Computed values

1. Ru(0001) at a terrace loading of 1.0 Br/nm², etch step *RuBr + *Br → RuBr2(g) (the Ru is an adatom, and takes Br from the terrace), 1.01 nm² slab cell: r2SCAN+rVV10 (remark: not checked against measurements; the open-shell product is less sure) E_rxn to the isolated products 5.32 eV, product desorption energy 5.34 eV
2. clean Mo(110) slab, etch step HBr(g) → Br (on 3 Mo) + H (on 3 Mo) (HBr breaking its H-Br bond), 1.12 nm² slab cell: RPBE//r2SCAN+rVV10 (remark: not checked against measurements) energy of the product relative to the separated reactants -1.98 eV